First-principles data

Task: estimate the hybrid DFT (HSE06) result for FePt7N16 (space group #148).
Answer: computed VBM–CBM gap 0.9 eV

Task: estimate the DFT (r2SCAN) result for the (131) surface of Sc3CO2 (space group C2/m).
Answer: workfunction 1.7 eV

Task: estimate the r2SCAN+U result for ZnNi9O10 (space group #2).
Answer: OH adsorption free energy 1.96 eV, overpotential for the oxygen evolution reaction (OER) 0.74 V, free energy change from *OH to *O 1.97 eV and absolute difference between 1.6 eV and the free energy change of the OH-to-O step 0.37 eV

Task: estimate the rev-vdW-DF2 result for SbSi15F64 (space group #215).
Answer: ΔEf -3.1 eV per atom

Task: estimate the DFT (r2SCAN) result for Rb3TaO4 (space group I-42m).
Answer: magnetic moment 0.0 μB/atom

Task: estimate the DFT (r2SCAN) result for Hf2TiN (space group #166).
Answer: magnetic moment 0.0 μB/atom

Task: estimate the DFT (r2SCAN) result for ScIn28Ga3O48 (space group #2).
Answer: density ρ 6.90 g/cm^3, E_hull (compound itself excluded from the hull) 18 meV atom⁻¹ and cohesive energy 4.62 eV per atom

Task: estimate the DFT (r2SCAN) result for the (211) surface of cubic perovskite BaNbO3 (space group Pm-3m).
Answer: workfunction 2.5 eV

Task: estimate the r2SCAN+U result for NiCoV4O12 (space group #5).
Answer: computed VBM–CBM gap 2.4 eV

Q: What does DFT (r2SCAN) give for the Ca2MgCu2(010) surface (space group #15)?
A: The workfunction is 3.1 eV.

Task: estimate the DFT (r2SCAN) result for the ZrTi2Ga4(110) surface (space group #139) (slab: large).
Answer: r2SCAN-calculated fluorine adsorption energy ΔE_F -2.095 eV

Q: What does r2SCAN+rVV10 give for a neutral Se vacancy in Cd4TeSe3 (space group Pmm2) (Se-rich)?
A: The ΔEf is 2.9 eV.